With DFT-LDA, we obtain for cubic intermetallic TaCo2Ga (space group Fm-3m, no. 225) (biaxial ε∥ = -2.4%, (001) plane) a D(E) averaged from about 0.2 eV below to about 0.2 eV above EF of 0.894 states/eV per atom, a Fermi velocity averaged over the Fermi surface of 2.227 10⁵ m/s, a spin polarisation of the electronic states near the Fermi level of 1.87 % and a maximum atom-resolved spin moment of 0.536 μB.

Calculations on monoclinic intermetallic La2Ag3In (space group Cm, no. 8) with SG4 yield a D(E) averaged from about 0.2 eV below to about 0.2 eV above EF of 0.720 states/eV per atom.

With GGA-PBEsol, we obtain for cubic intermetallic LaAl (space group Pm-3m, no. 221) (at the lattice parameters of YAl) a D(E) averaged from about 0.2 eV below to about 0.2 eV above EF of 0.492 states/eV per atom and a Fermi velocity averaged over the Fermi surface of 4.148 10⁵ m/s.

Calculations on A15 trichromium silicide (-3.6% (110) biaxial strain, out-of-plane dimension fixed) with DFT-LDA yield a D(E) averaged from about 0.2 eV below to about 0.2 eV above EF of 0.579 states/eV per atom, an E(ε) − E(0) of 66.46 meV/atom and an average in-plane stress (tensile positive) of -29.35 GPa.

Calculations on 1T-silicon ditelluride ([11-20] axis strained uniaxially by +1%) with HISS+SOC (remark: doubtful) yield a D(E) averaged from about 0.2 eV below to about 0.2 eV above EF of 0.263 states/eV per atom.

Calculations on cubic intermetallic RuNiCuGa (space group F-43m, no. 216) with vdW-DF2 yield a D(E) averaged from about 0.2 eV below to about 0.2 eV above EF of 1.122 states/eV per atom, a Fermi velocity averaged over the Fermi surface of 2.592 10⁵ m/s, an isotropically averaged Drude plasma energy of 4.514 eV and a product of resistivity and electron mean free path, averaged over directions of 7.559 10⁻¹⁶ Ω m².

Calculations on CaAg2Ge2 (space group I4/mmm) (-1% uniaxial strain along [110]) with HSE yield a D(E) averaged from about 0.2 eV below to about 0.2 eV above EF of 0.264 states/eV per atom, an E(ε) − E(0) of 0.508 meV/atom and a uniaxial tensile stress (negative in compression) of -0.684 GPa.

With HSE, we obtain for tetragonal intermetallic CaPtAl (space group P4/nmm, no. 129) a D(E) averaged from about 0.2 eV below to about 0.2 eV above EF of 0.509 states/eV per atom.

With r²SCAN, we obtain for tetragonal intermetallic Ti3MnFe2 (space group P4/mmm, no. 123) (at p = 4 GPa) a D(E) averaged from about 0.2 eV below to about 0.2 eV above EF of 0.408 states/eV per atom, a spin polarisation of the electronic states near the Fermi level of -53.34 % and a maximum atom-resolved spin moment of 1.247 μB.

Calculations on monoclinic scandium hafnium titanium nitride (ScHfTi2N4) (space group P2/m, no. 10) with MS0 yield a D(E) averaged from about 0.2 eV below to about 0.2 eV above EF of 0.346 states/eV per atom.

With HSE, we obtain for Ti3Zn2Sn (space group P4/mmm) a D(E) averaged from about 0.2 eV below to about 0.2 eV above EF of 0.626 states/eV per atom.

Calculations on tetragonal intermetallic TiMoRu (space group P4/nmm, no. 129) with HSE yield a D(E) averaged from about 0.2 eV below to about 0.2 eV above EF of 0.493 states/eV per atom.

With HSEsol, we obtain for tetragonal intermetallic HfTiNbCu (space group P4mm, no. 99) a D(E) averaged from about 0.2 eV below to about 0.2 eV above EF of 0.839 states/eV per atom and a Fermi velocity averaged over the Fermi surface of 4.160 10⁵ m/s.

Calculations on TiSe (space group P-6m2) with LAK yield a D(E) averaged from about 0.2 eV below to about 0.2 eV above EF of 0.190 states/eV per atom and a Fermi velocity averaged over the Fermi surface of 2.341 10⁵ m/s.

Calculations on tetragonal intermetallic MnRuAl (space group P4/nmm, no. 129) (at the lattice parameters of MnFeAl) with HSE yield a D(E) averaged from about 0.2 eV below to about 0.2 eV above EF of 0.769 states/eV per atom.

With HSE, we obtain for monoclinic ScTeSe (space group Cm, no. 8) a D(E) averaged from about 0.2 eV below to about 0.2 eV above EF of 0.236 states/eV per atom.